{"compound": "Na2CaMnP2O8", "space_group": "P-3m1, no. 164", "method": "hybrid DFT (HSE06)", "cell volume per atom [Å3/atom]": 12}